Relaxed structures from a DFT study of interstitial H near the interface of Al2O3 on Al0.25Ga0.75N(0001)

They can include metastable forms and reference structures, such as a clean host or a free molecule. Learned potentials proposed many of the starting structures, and made any amorphous part.

A periodic cell (Al71Ga56H5N75O79, charge +1), relaxed in r2SCAN:
286
Lattice="11.4785 0 0 -0.4415 11.47 0 -0.3357 -0.4538 23.5157" pbc="T T T"
N 3.51 0.88 0.017
N 8.93 2.302 0.029
N 5.502 3.199 0.069
H 8.529 3.232 0.142
N 2.491 4 0.113
N 10.939 4.797 0.103
N 7.819 5.515 0.093
N 0.805 10.081 0.058
N 0.425 1.647 0.184
N 4.698 6.304 0.211
N 6.923 8.624 0.176
N 6.546 0.195 0.308
N 1.732 7.088 0.275
N 10.033 7.834 0.328
N 3.953 9.338 0.252
N 9.124 10.926 0.312
Al 5.167 1.458 0.749
Ga 2.219 2.168 0.732
Ga 10.634 2.991 0.748
Ga 4.222 4.503 0.785
Ga 1.204 5.275 0.802
Ga 9.57 5.999 0.831
Ga 6.508 6.842 0.795
Ga 2.565 10.622 0.76
Ga 10.97 11.324 0.805
Al 8.293 0.703 0.873
Ga 6.986 4.008 0.864
Al 3.475 7.594 0.85
Ga 0.349 8.352 0.854
Ga 8.673 9.098 0.9
Al 5.662 9.861 0.857
N 8.236 0.704 2.742
N 5.163 1.401 2.685
N 2.152 2.176 2.705
N 10.519 2.976 2.688
N 7.36 3.752 2.722
N 4.297 4.504 2.739
N 6.511 6.817 2.744
N 3.388 7.572 2.736
N 5.657 9.91 2.743
N 2.545 10.675 2.721
N 10.945 11.377 2.745
N 1.228 5.314 2.754
N 9.602 6.019 2.775
N 0.385 8.312 2.793
N 8.718 9.103 2.814
Al 6.499 0.196 3.349
Ga 8.737 2.486 3.345
Al 3.433 0.932 3.35
Ga 0.366 1.697 3.365
Ga 5.59 3.19 3.372
Ga 2.527 3.984 3.361
Ga 10.946 4.755 3.391
Ga 7.829 5.543 3.398
Ga 4.737 6.301 3.371
Al 1.674 7.055 3.383
Ga 10.065 7.82 3.392
Ga 6.945 8.603 3.417
Ga 3.864 9.376 3.355
Ga 0.804 10.119 3.403
Ga 9.163 10.902 3.396
N 6.519 0.189 5.243
N 3.399 0.902 5.261
N 0.307 1.728 5.314
N 8.778 2.49 5.298
N 5.633 3.221 5.304
N 2.535 3.984 5.305
N 10.921 4.712 5.343
N 7.804 5.556 5.33
N 4.789 6.323 5.319
N 1.659 7.042 5.277
N 10.029 7.847 5.338
N 3.836 9.396 5.302
N 0.821 10.133 5.345
N 9.166 10.849 5.343
N 6.984 8.572 5.361
Ga 8.282 0.691 5.931
Ga 5.168 1.429 5.921
Ga 7.411 3.741 5.93
Ga 4.307 4.519 5.91
Ga 9.605 6.036 5.935
Al 6.521 6.819 5.926
Ga 3.421 7.591 5.927
Ga 0.343 8.334 5.947
Al 8.73 9.096 5.94
Ga 5.628 9.878 5.926
Al 2.546 10.637 5.935
Ga 11.385 -0.077 5.969
Ga 2.093 2.197 5.958
Al 10.5 2.965 5.954
Ga 1.216 5.264 5.963
N 4.267 4.502 7.843
N 6.531 6.814 7.807
N 8.752 9.105 7.831
N 2.565 10.611 7.832
N -0.06 -0.046 7.923
N 8.285 0.714 7.886
N 5.158 1.449 7.864
N 2.056 2.232 7.929
N 10.495 2.909 7.86
N 7.439 3.704 7.875
N 1.249 5.231 7.933
N 9.617 6.018 7.871
N 3.429 7.63 7.875
N 0.346 8.321 7.891
N 5.583 9.882 7.869
Ga 5.627 3.241 8.45
Ga 4.755 6.307 8.426
Ga 6.503 0.197 8.513
Ga 3.393 0.925 8.522
Al 8.749 2.453 8.474
Al 2.57 3.974 8.49
Ga 10.905 4.723 8.515
Ga 7.838 5.529 8.477
Ga 1.677 7.058 8.517
Ga 10.056 7.8 8.516
Ga 6.962 8.625 8.451
Al 3.854 9.384 8.481
Ga 0.806 10.1 8.546
Ga 9.193 10.89 8.51
Al 0.328 1.693 8.55
N 4.767 6.283 10.341
N 8.778 2.469 10.355
N 5.606 3.273 10.383
N 2.653 3.982 10.397
N 7.813 5.538 10.421
N 6.94 8.699 10.382
N 3.855 9.417 10.376
N 6.463 0.207 10.472
N 3.368 0.893 10.489
N 0.303 1.685 10.498
N 10.877 4.698 10.483
N 1.692 7.032 10.489
N 10.062 7.763 10.46
N 0.849 10.049 10.509
N 9.213 10.888 10.455
Ga 7.408 3.718 10.925
Ga 1.235 5.202 10.898
Ga 5.125 1.516 11.035
Al 4.384 4.565 10.991
Ga 6.503 6.865 10.964
Ga 3.494 7.6 10.984
Ga 8.747 9.11 11.009
Al 5.597 9.908 10.996
Ga 8.28 0.688 11.075
Ga 2.084 2.231 11.072
Al 10.46 2.932 11.053
Al 2.553 10.602 11.12
Ga -0.061 -0.18 11.194
Ga 9.542 6.011 11.176
Ga 0.34 8.26 11.152
H 8.314 0.7 12.609
O 4.746 4.764 12.75
O 1.167 4.989 12.728
O 6.602 7.333 12.732
O 5.346 9.894 12.735
O 7.345 3.367 12.758
O 3.87 7.471 12.787
O 9.069 8.959 12.831
O 4.74 2.023 12.854
O 10.413 2.974 12.878
O 2.596 10.787 12.916
O 1.871 2.419 12.995
O 9.009 6.102 13.007
O -0.243 10.73 12.999
O 0.236 7.877 13.054
Al 5.696 3.39 13.624
Al 8.161 7.64 13.559
Al 0.52 3.559 13.675
Al 5.324 8.278 13.699
Al 8.77 2.841 13.751
Al 3.986 6.022 13.809
Al 0.84 6.374 13.787
Al 4.176 10.72 13.83
Al 10.579 9.192 13.95
Al 3.323 2.165 13.987
Al 1.146 11.159 14.194
O 8.696 1.277 14.639
O -0.357 5.354 14.609
O 2.404 6.164 14.666
O 5.545 0.391 14.817
O 4.14 3.547 14.837
Al 9.339 5.694 14.787
O 6.967 8.551 14.761
O 5.103 6.76 14.924
O 4.244 9.294 14.868
O 3.093 0.697 15.008
O 9.603 7.589 14.989
O 0.438 0.797 15.076
O 6.685 2.906 15.087
O 9.037 3.941 15.06
O 0.762 9.651 15.127
O 9.481 10.181 15.131
Al 10.167 0.434 15.274
Al 7.043 1.082 15.436
O 0.856 3.348 15.413
O 7.532 5.843 15.52
Al 8.002 9.536 15.849
Al 6.513 7.221 16.009
Al 7.503 4.132 16.173
Al 4.509 0.748 16.349
Al -0.116 4.732 16.337
Al 2.352 6.34 16.434
O 7.267 11.005 16.415
Al 0.553 1.92 16.561
Al 4.345 3.862 16.574
Al 4.033 9.019 16.555
O 2.519 8.089 16.747
O 10.312 1.252 16.812
O 9.749 5.684 16.831
Al 1.003 9.113 16.774
O 0.744 6.117 16.913
Al 9.651 7.466 16.894
O 6.143 1.338 17.039
O 7.991 8.16 16.988
O 3.812 2.268 17.124
O 5.927 4.425 17.211
O 5.315 7.938 17.225
O 3.271 5.107 17.304
O 10.825 8.754 17.297
O 3.955 10.653 17.299
O -0.218 3.398 17.56
O 8.478 3.7 17.672
Al 7.15 0.284 17.931
O 1.515 1.332 18.017
Al 9.598 2.382 17.952
O 1.586 9.803 18.367
Al 9.078 5.247 18.555
O 8.464 1.111 18.667
Al 3.242 2.219 18.79
O 9.728 7.113 18.88
Al 5.07 7.57 18.941
Al 5.885 4.541 19.015
Al 10.283 9.178 18.965
Al 1.528 -0.097 19.107
O 5.903 10.692 19.09
O 2.102 3.583 19.23
Al 2.924 5.214 19.241
O 8.688 10.004 19.172
Al 4.086 10.561 19.21
O -0.619 10.897 19.166
Al 0.27 3.341 19.337
O 4.652 5.907 19.316
O 3.752 8.721 19.276
O 1.693 6.553 19.371
Al 9.851 0.351 19.508
O 3.404 0.523 19.477
O 10.534 2.049 19.491
O 4.797 3.182 19.521
O 10.633 4.826 19.52
Al 1.954 8.357 19.524
O 7.513 5.113 19.572
Al -0.173 6.566 19.691
Al 7.117 9.582 19.698
O 6.503 7.988 19.802
O 0.13 8.421 19.953
O 1.584 -0.351 21.024
O 9.302 0.474 21.234
O 0.531 3.495 21.224
O 3.037 5.03 21.182
O 3.992 10.527 21.194
O 6.706 1.985 21.267
O 2.054 8.578 21.349
O 3.411 2.2 21.44
Al 5.211 2.855 21.369
Al 3.19 0.369 21.544
O 8.913 3.759 21.47
O 5.781 4.662 21.453
Al 7.568 5.032 21.483
O 10.826 6.282 21.463
O 7.242 9.659 21.475
Al 8.378 1.995 21.617
O 8.011 6.815 21.619
O 4.826 7.55 21.604
O 10.022 9.171 21.616
Al 0.477 9.502 21.62
Al 2.227 3.544 21.738
Al 10.585 4.463 21.684
Al 6.624 7.984 21.738
Al 4.457 5.809 21.851
Al 3.675 8.919 21.899
Al 9.626 7.44 22.013
Al 8.754 10.369 22.007
H 0.082 1.176 22.678
H 6.219 -0.276 22.797
H 1.362 6.659 22.77

A periodic cell (Al71Ga56H5N75O79, charge +1), relaxed in r2SCAN:
286
Lattice="11.4785 0 0 -0.4415 11.47 0 -0.3357 -0.4538 23.5157" pbc="T T T"
N 5.57 3.142 0.078
N 2.531 3.994 0.119
N 10.945 4.787 0.103
N 7.838 5.479 0.073
N 0.792 10.081 0.051
N 0.349 1.679 0.192
N 8.714 2.391 0.154
N 4.709 6.277 0.204
N 6.924 8.571 0.179
N 3.944 9.319 0.242
N 6.552 0.121 0.258
N 1.729 7.072 0.269
N 10.036 7.834 0.319
N 9.113 10.911 0.322
Al 5.157 1.377 0.566
Ga 2.177 2.174 0.701
Ga 10.469 3.003 0.741
Ga 7.338 3.706 0.667
Ga 2.553 10.605 0.735
Ga 4.322 4.449 0.753
Ga 1.214 5.247 0.793
Ga 9.572 5.992 0.794
Ga 6.538 6.749 0.773
Al 3.478 7.567 0.826
Ga 0.348 8.345 0.839
Al 5.666 9.806 0.841
Ga 10.953 11.333 0.792
Al 8.283 0.705 0.864
Ga 8.666 9.081 0.89
H 5.763 2.037 2.519
N 5.172 1.203 2.56
N 8.231 0.678 2.749
N 2.16 2.181 2.687
N 10.505 2.969 2.702
N 7.403 3.739 2.701
N 4.287 4.545 2.731
N 6.522 6.785 2.738
N 3.377 7.58 2.719
N 5.665 9.843 2.734
N 2.554 10.68 2.704
N 10.951 11.376 2.74
N 1.235 5.306 2.752
N 9.631 6.022 2.754
N 0.395 8.314 2.783
N 8.727 9.089 2.81
Al 3.413 0.934 3.33
Ga 0.362 1.7 3.347
Ga 3.859 9.373 3.341
Al 6.546 0.082 3.35
Ga 8.738 2.461 3.368
Ga 2.527 3.983 3.354
Ga 10.951 4.744 3.38
Ga 7.88 5.547 3.364
Ga 4.728 6.363 3.358
Al 1.67 7.049 3.372
Ga 10.08 7.818 3.38
Ga 6.966 8.56 3.407
Ga 0.809 10.119 3.388
Ga 9.174 10.887 3.386
Ga 5.709 3.635 3.521
N 6.525 0.178 5.233
N 3.417 0.91 5.236
N 0.319 1.727 5.306
N 8.786 2.477 5.319
N 5.65 3.254 5.347
N 2.543 3.984 5.302
N 10.927 4.708 5.339
N 7.817 5.55 5.316
N 4.794 6.327 5.313
N 1.665 7.04 5.27
N 10.04 7.845 5.329
N 3.841 9.395 5.291
N 0.832 10.135 5.334
N 9.175 10.843 5.338
N 6.993 8.563 5.356
Ga 8.293 0.678 5.936
Ga 5.181 1.426 5.9
Ga 4.284 4.545 5.947
Ga 9.619 6.037 5.931
Al 6.534 6.813 5.922
Ga 3.421 7.596 5.925
Ga 0.351 8.336 5.939
Al 8.74 9.09 5.934
Ga 5.633 9.862 5.924
Al 2.555 10.64 5.923
Ga -0.085 -0.078 5.961
Ga 2.099 2.198 5.951
Al 10.514 2.96 5.954
Ga 7.46 3.747 5.968
Ga 1.216 5.264 5.959
N 5.169 1.455 7.842
N 6.538 6.811 7.803
N 8.759 9.102 7.826
N 2.574 10.616 7.82
N -0.053 -0.046 7.916
N 8.29 0.709 7.886
N 2.065 2.233 7.922
N 10.505 2.907 7.861
N 7.452 3.706 7.896
N 4.269 4.508 7.861
N 1.255 5.231 7.929
N 9.624 6.018 7.867
N 3.435 7.631 7.87
N 0.354 8.322 7.884
N 5.589 9.88 7.864
Ga 4.764 6.316 8.434
Ga 6.97 8.624 8.45
Ga 6.507 0.197 8.508
Ga 3.403 0.928 8.515
Al 0.337 1.691 8.549
Al 8.761 2.447 8.481
Ga 5.634 3.241 8.453
Al 2.57 3.974 8.497
Ga 10.911 4.723 8.516
Ga 7.849 5.536 8.488
Ga 1.681 7.059 8.516
Ga 10.065 7.801 8.514
Al 3.859 9.386 8.478
Ga 0.814 10.101 8.539
Ga 9.202 10.886 8.508
N 4.772 6.286 10.344
N 8.784 2.465 10.359
N 5.61 3.274 10.381
N 2.657 3.983 10.399
N 7.818 5.54 10.427
N 6.943 8.7 10.38
N 3.859 9.419 10.37
N 9.219 10.886 10.45
N 6.464 0.208 10.464
N 3.374 0.895 10.48
N 0.31 1.684 10.494
N 10.881 4.699 10.482
N 1.698 7.034 10.484
N 10.067 7.763 10.457
N 0.855 10.05 10.501
Ga 7.413 3.717 10.927
Ga 1.239 5.205 10.899
Ga 5.129 1.517 11.038
Al 4.388 4.566 10.993
Ga 6.508 6.868 10.971
Ga 3.497 7.604 10.985
Ga 8.752 9.11 11.009
Al 5.6 9.91 10.996
Ga 8.284 0.683 11.075
Ga 2.089 2.231 11.075
Al 10.466 2.931 11.055
Al 2.557 10.603 11.114
Ga -0.056 -0.181 11.19
Ga 9.548 6.013 11.182
Ga 0.344 8.262 11.151
H 8.307 0.675 12.608
O 4.753 4.768 12.749
O 1.171 4.993 12.725
O 6.604 7.341 12.733
O 5.342 9.904 12.733
O 7.345 3.364 12.756
O 3.875 7.477 12.785
O 9.072 8.958 12.828
O 4.739 2.026 12.851
O 10.415 2.976 12.877
O 2.595 10.785 12.907
O 1.874 2.425 12.991
O 9.01 6.105 13.008
O 0.238 7.876 13.048
O -0.241 10.727 12.991
Al 5.698 3.39 13.628
Al 8.163 7.644 13.564
Al 0.519 3.568 13.676
Al 5.326 8.289 13.702
Al 8.77 2.846 13.753
Al 3.993 6.028 13.807
Al 0.842 6.376 13.788
Al 4.171 10.732 13.833
Al 3.322 2.169 13.988
Al 10.58 9.191 13.952
Al 1.146 11.157 14.188
O 8.695 1.276 14.625
O -0.356 5.348 14.6
O 2.409 6.168 14.66
O 5.553 0.397 14.816
O 4.144 3.551 14.834
Al 9.34 5.697 14.793
O 6.969 8.559 14.761
O 5.106 6.769 14.923
O 4.244 9.302 14.866
O 3.103 0.689 14.994
O 9.606 7.594 14.987
O 0.444 0.8 15.064
O 6.689 2.91 15.088
O 9.036 3.946 15.058
O 0.754 9.647 15.119
O 9.48 10.188 15.124
Al 10.171 0.441 15.262
Al 7.05 1.085 15.438
O 0.867 3.354 15.408
O 7.532 5.849 15.519
Al 8.005 9.543 15.85
Al 6.514 7.229 16.012
Al 7.505 4.136 16.176
Al 4.517 0.751 16.349
Al -0.113 4.739 16.335
Al 2.356 6.349 16.427
O 7.271 11.012 16.417
Al 0.553 1.929 16.551
Al 4.349 3.868 16.575
Al 4.032 9.026 16.554
O 2.518 8.097 16.739
O 10.312 1.278 16.786
O 9.75 5.686 16.823
Al 0.992 9.109 16.769
O 0.74 6.14 16.888
Al 9.65 7.468 16.901
O 6.148 1.34 17.041
O 7.991 8.166 16.986
O 3.813 2.27 17.112
O 5.929 4.43 17.212
O 5.313 7.945 17.223
O 3.268 5.112 17.296
O 10.811 8.769 17.296
O 3.95 10.659 17.297
O -0.209 3.409 17.555
O 8.483 3.7 17.669
Al 7.157 0.29 17.937
O 1.52 1.329 17.994
Al 9.606 2.381 17.954
O 1.571 9.805 18.358
Al 9.075 5.245 18.556
O 8.478 1.109 18.66
Al 3.233 2.222 18.775
O 9.722 7.112 18.87
Al 5.064 7.574 18.94
Al 5.886 4.544 19.023
Al 10.267 9.198 18.966
Al 1.505 -0.093 19.088
O 5.895 10.701 19.09
O 2.099 3.588 19.213
Al 2.92 5.217 19.237
O 8.674 10.014 19.216
Al 4.079 10.565 19.204
O -0.645 10.916 19.156
Al 0.272 3.355 19.336
O 4.647 5.911 19.31
O 3.741 8.723 19.269
O 1.683 6.557 19.361
O 3.391 0.526 19.472
O 10.554 2.053 19.484
O 4.786 3.185 19.506
O 10.632 4.832 19.513
Al 1.942 8.361 19.517
Al 9.839 0.383 19.559
O 7.516 5.115 19.572
Al -0.182 6.57 19.69
Al 7.098 9.593 19.716
O 6.493 7.997 19.805
O 0.115 8.429 19.948
O 1.56 -0.354 20.999
O 6.694 1.972 21.23
O 0.54 3.509 21.222
O 3.034 5.033 21.173
O 3.976 10.526 21.182
O 9.284 0.517 21.292
Al 5.208 2.844 21.347
O 2.04 8.581 21.342
O 3.407 2.201 21.429
O 5.78 4.653 21.434
Al 3.16 0.367 21.498
O 8.918 3.751 21.47
Al 7.577 5.029 21.498
O 10.822 6.283 21.459
O 7.222 9.662 21.493
O 8.012 6.821 21.604
O 4.817 7.545 21.599
O 10.011 9.183 21.616
Al 0.461 9.504 21.61
Al 2.233 3.549 21.743
Al 10.582 4.456 21.69
Al 6.62 7.973 21.742
Al 8.321 2.023 21.761
Al 4.461 5.8 21.844
Al 3.665 8.914 21.885
Al 9.622 7.446 22.005
Al 8.738 10.38 22.014
H 0.006 1.206 22.685
H 6.303 -0.398 22.752
H 1.353 6.639 22.763
N 3.12 0.407 23.481

A periodic cell (Al71Ga56H5N75O79, charge +1), relaxed in r2SCAN:
286
Lattice="11.4785 0 0 -0.4415 11.47 0 -0.3357 -0.4538 23.5157" pbc="T T T"
N 3.489 0.887 0.014
N 5.574 3.178 0.051
N 2.529 4 0.115
N 10.951 4.809 0.089
N 7.84 5.505 0.062
N 0.796 10.095 0.061
N 0.356 1.682 0.186
N 8.724 2.413 0.165
N 4.707 6.29 0.197
N 6.916 8.594 0.18
N 3.94 9.329 0.243
N 6.539 0.169 0.346
N 1.731 7.088 0.263
N 10.037 7.847 0.322
N 9.096 10.936 0.354
Al 5.163 1.462 0.721
Ga 2.182 2.181 0.711
Ga 10.495 3.024 0.702
Ga 7.337 3.737 0.654
Ga 2.561 10.623 0.749
Ga 4.317 4.467 0.759
Ga 1.223 5.262 0.779
Ga 9.571 6.003 0.791
Ga 6.529 6.766 0.765
Al 3.481 7.573 0.831
Ga 0.352 8.354 0.841
Al 5.653 9.823 0.846
Ga 10.956 11.34 0.796
Al 8.278 0.747 0.873
Ga 8.658 9.084 0.889
N 5.154 1.386 2.671
N 2.145 2.168 2.693
N 10.572 3.002 2.67
N 7.379 3.76 2.67
N 4.317 4.482 2.724
N 1.259 5.313 2.739
N 6.503 6.806 2.725
N 3.388 7.548 2.721
N 5.624 9.848 2.733
N 2.546 10.664 2.716
N 10.948 11.369 2.745
N 8.201 0.564 2.788
N 9.611 6 2.755
N 0.389 8.303 2.787
N 8.717 9.052 2.808
Al 6.379 0.106 3.333
Al 3.421 0.929 3.335
Ga 5.626 3.185 3.324
Ga 2.55 3.973 3.338
Ga 4.739 6.277 3.349
Ga 3.838 9.338 3.346
Ga 0.375 1.689 3.358
Ga 8.843 2.82 3.37
Ga 10.998 4.792 3.376
Ga 7.813 5.556 3.356
Al 1.684 7.047 3.37
Ga 10.074 7.787 3.379
Ga 6.937 8.571 3.408
Ga 0.813 10.106 3.394
Ga 9.224 10.794 3.403
H 8.201 1.069 3.674
N 6.519 0.172 5.222
N 3.401 0.891 5.25
N 0.31 1.717 5.309
N 8.785 2.476 5.274
N 5.643 3.207 5.275
N 2.54 3.972 5.29
N 10.928 4.701 5.33
N 7.808 5.542 5.306
N 4.792 6.31 5.305
N 1.661 7.031 5.268
N 10.033 7.832 5.328
N 3.834 9.381 5.296
N 0.822 10.122 5.339
N 9.17 10.831 5.342
N 6.985 8.557 5.354
Ga 5.168 1.425 5.905
Ga 2.099 2.189 5.949
Ga 7.399 3.738 5.927
Ga 4.314 4.504 5.891
Ga 9.606 6.022 5.925
Al 6.523 6.802 5.915
Ga 3.425 7.574 5.92
Ga 0.346 8.321 5.94
Al 8.731 9.072 5.939
Ga 5.625 9.855 5.921
Al 2.547 10.627 5.928
Ga -0.085 -0.087 5.969
Ga 8.281 0.658 5.951
Al 10.519 2.955 5.957
Ga 1.227 5.253 5.956
N 5.161 1.441 7.849
N 4.271 4.491 7.828
N 6.534 6.803 7.796
N 8.753 9.094 7.827
N 2.567 10.604 7.825
N -0.058 -0.054 7.919
N 8.287 0.706 7.882
N 2.058 2.225 7.921
N 10.497 2.9 7.855
N 7.443 3.694 7.866
N 1.252 5.221 7.924
N 9.619 6.008 7.861
N 3.433 7.619 7.867
N 0.348 8.312 7.885
N 5.586 9.873 7.861
Ga 5.627 3.232 8.444
Ga 4.758 6.295 8.419
Ga 6.963 8.613 8.449
Ga 6.497 0.189 8.511
Ga 3.395 0.918 8.516
Al 0.333 1.685 8.55
Al 8.752 2.448 8.475
Al 2.574 3.966 8.484
Ga 10.909 4.718 8.513
Ga 7.842 5.522 8.475
Ga 1.68 7.05 8.512
Ga 10.06 7.789 8.514
Al 3.855 9.374 8.476
Ga 0.81 10.09 8.543
Ga 9.199 10.877 8.51
N 4.769 6.277 10.334
N 8.779 2.462 10.351
N 5.607 3.268 10.375
N 2.656 3.977 10.39
N 7.814 5.532 10.418
N 6.939 8.694 10.377
N 3.856 9.412 10.369
N 9.214 10.881 10.449
N 6.462 0.203 10.465
N 3.369 0.889 10.482
N 0.304 1.68 10.493
N 10.878 4.693 10.478
N 1.694 7.028 10.481
N 10.063 7.756 10.455
N 0.851 10.044 10.503
Ga 7.408 3.712 10.924
Ga 1.239 5.198 10.895
Ga 5.124 1.513 11.036
Al 4.386 4.561 10.989
Ga 6.504 6.86 10.966
Ga 3.496 7.595 10.98
Ga 8.748 9.104 11.008
Al 5.596 9.904 10.995
Ga 8.28 0.68 11.075
Ga 2.086 2.228 11.073
Al 10.461 2.928 11.053
Al 2.554 10.597 11.117
Ga -0.059 -0.185 11.192
Ga 9.542 6.007 11.18
Ga 0.341 8.255 11.15
H 8.311 0.678 12.607
O 4.751 4.766 12.746
O 1.17 4.993 12.722
O 6.603 7.338 12.729
O 5.341 9.902 12.733
O 4.736 2.027 12.85
O 7.342 3.363 12.753
O 3.876 7.473 12.78
O 9.071 8.957 12.827
O 10.41 2.977 12.875
O 2.594 10.785 12.91
O 1.87 2.426 12.99
O 9.008 6.103 13.007
O 0.237 7.876 13.048
O -0.243 10.729 12.992
Al 5.696 3.391 13.628
Al 8.161 7.642 13.563
Al 0.515 3.57 13.676
Al 5.325 8.286 13.701
Al 8.766 2.849 13.755
Al 3.992 6.026 13.807
Al 0.842 6.376 13.787
Al 4.172 10.732 13.834
Al 3.319 2.172 13.989
Al 10.577 9.191 13.954
Al 1.144 11.16 14.191
O 8.693 1.278 14.625
O -0.356 5.348 14.597
O 2.409 6.172 14.659
O 5.549 0.4 14.817
O 4.143 3.553 14.837
Al 9.34 5.699 14.796
O 6.968 8.559 14.758
O 5.105 6.769 14.922
O 4.244 9.302 14.867
O 3.1 0.695 14.998
O 9.608 7.596 14.987
O 0.441 0.802 15.067
O 6.688 2.914 15.087
O 9.034 3.948 15.06
O 0.753 9.65 15.121
O 9.477 10.191 15.123
Al 10.168 0.444 15.266
Al 7.048 1.087 15.438
O 0.866 3.355 15.409
O 7.531 5.851 15.521
Al 8.002 9.546 15.849
Al 6.513 7.231 16.014
Al 7.502 4.139 16.181
Al -0.11 4.743 16.335
Al 4.514 0.759 16.353
Al 2.356 6.358 16.427
O 7.27 11.015 16.419
Al 0.554 1.931 16.556
Al 4.348 3.874 16.58
Al 4.033 9.033 16.557
O 2.517 8.106 16.742
O 10.31 1.282 16.79
O 9.751 5.69 16.821
Al 0.993 9.12 16.773
O 0.74 6.146 16.886
Al 9.652 7.474 16.904
O 6.149 1.347 17.04
O 7.991 8.17 16.985
O 3.815 2.277 17.123
O 5.929 4.433 17.221
O 5.313 7.95 17.225
O 3.269 5.123 17.298
O 10.81 8.78 17.3
O 3.951 10.665 17.299
O -0.209 3.416 17.558
O 8.484 3.706 17.673
Al 7.158 0.299 17.938
O 1.515 1.337 18.003
Al 9.606 2.387 17.957
O 1.568 9.815 18.366
Al 9.077 5.251 18.556
O 8.479 1.114 18.666
Al 3.256 2.235 18.797
O 9.725 7.114 18.865
Al 5.066 7.585 18.945
Al 5.887 4.549 19.037
Al 10.274 9.218 18.967
Al 1.518 -0.077 19.103
O 5.897 10.714 19.094
O 2.106 3.596 19.216
Al 2.919 5.229 19.239
O 8.68 10.025 19.221
Al 4.082 10.576 19.212
O -0.635 10.93 19.18
Al 0.279 3.357 19.335
O 4.647 5.921 19.314
O 3.741 8.735 19.274
O 1.68 6.571 19.361
O 3.397 0.532 19.476
O 10.551 2.064 19.489
O 4.792 3.188 19.523
O 10.635 4.837 19.523
Al 1.94 8.374 19.522
Al 9.842 0.394 19.57
O 7.521 5.129 19.573
Al -0.183 6.582 19.69
Al 7.102 9.612 19.726
O 6.493 8.017 19.809
O 0.108 8.442 19.958
O 1.576 -0.336 21.024
O 6.701 1.977 21.24
O 0.542 3.514 21.22
O 3.032 5.044 21.173
O 3.985 10.536 21.197
O 9.29 0.531 21.305
O 2.038 8.593 21.345
O 3.407 2.206 21.434
Al 5.216 2.85 21.39
O 5.786 4.67 21.428
Al 3.181 0.38 21.539
O 8.918 3.765 21.472
Al 7.58 5.051 21.495
O 10.82 6.302 21.458
O 7.221 9.683 21.503
O 8.013 6.845 21.603
O 4.817 7.557 21.599
O 10.009 9.208 21.64
Al 0.464 9.522 21.619
Al 2.234 3.555 21.742
Al 10.585 4.473 21.669
Al 6.617 7.993 21.743
Al 8.326 2.038 21.761
Al 4.461 5.81 21.838
Al 3.664 8.922 21.889
Al 9.623 7.465 22.006
Al 8.732 10.399 22.037
H 0.025 1.195 22.679
H 6.241 -0.304 22.834
H 1.359 6.662 22.758
